DFT results

formula, system, method, remark, result
interstitial C at the asymmetric 35.4° grain boundary (1 -4 1)/(-11 -4 5) (Σ27) in fcc Rh, "site ranked 3 of 129 from the most stable by a learned potential, 1.09 solute atoms per nm²", RPBE, not checked against measurements, "ΔE_seg (reference: solute at its most stable site in bulk Rh, negative = favourable) -0.81 eV"
N atom migration along the coincidence-matched Rh(111)/TiN(111) heterointerface with Ti-terminated TiN, "matched at 16:13 surface cells, rotated by 13.9°, TiN strained by -0.4% and -0.4%", DFT-r2SCAN, this method missed its lab check; an idealized interface, solute segregation energy from the preferred site in bulk rhodium (negative for binding) -2.04 eV